When a surface Si atom (bonded to 3 Si, and to O of the adsorbate; level with the adsorbate-free surface's top heavy atom) beside reacted 2,2,6,6-tetramethyl-3,5-heptanedione (enol) (turned into C11H21O2 (with H from the slab, on Si)) on H–Si(100)(2×1) with one Si–H bond per dimer atom (θ = 0.42 nm⁻²) is calculated with r²SCAN ΔSCF on r²SCAN+rVV10 geometries (remark: its lab check passed, but had no case like this; other products may be lower), the Si 2p3/2 BE (vs. E_vac of the adsorbate-free surface, one-point calibration to experiment) is 104.76 eV, the Si 2p3/2 BE shift from the substrate signal is 0.91 eV, the Si 2p3/2 CLS in the initial-state approximation, relative to the substrate peak is 0.58 eV and the ΔBE_final(Si 2p3/2) vs. substrate peak is 0.33 eV.

When a Si atom (in C4H11OSi; bonded to O and 2 C, and to O of the surface) of the adsorbed product of the step O-H* + SiMe3(OEt) → O-SiMe2(OEt)* + CH4 on silanol-terminated SiO2 (α-cristobalite, (101) face) with 4.9 single ≡Si–OH sites per nm² (θ = 0.61 nm⁻²) is calculated with r²SCAN ΔSCF on r²SCAN+rVV10 geometries (remark: its lab check passed, but had no case like this; the product may have lower forms), the Si 2p3/2 BE (vs. E_vac of the adsorbate-free surface, one-point calibration to experiment) is 107.60 eV, the Si 2p3/2 BE shift from the substrate signal is -1.04 eV, the Si 2p3/2 CLS in the initial-state approximation, relative to the substrate peak is -0.90 eV and the ΔBE_final(Si 2p3/2) vs. substrate peak is -0.14 eV.